Simulation summary

With transition-state theory on rev-vdW-DF2//r2SCAN+rVV10, we obtain for the reaction HfCp(NMe2)3 → Hf(C5H5)(NMe2)2* + NMe2* (HfCp(NMe2)3 = (cyclopentadienyl)tris(dimethylamido)hafnium) at a full inhibitor layer of 1-octanethiol (bound by OctSH → C8H17S* + ½ H2; 6.1 per nm²) on clean (110) surface of tungsten (surface cell area 1.48 nm², p = 10 Pa) (remark: not checked against measurements; a structure isn't fully relaxed; a surface atom is drawn up, over an unknown barrier; from a constrained structure, not a true saddle; with estimated vibrations) a log10 k_fwd (k_fwd in s⁻¹, adsorbed reactant) at 250 °C of -99.0.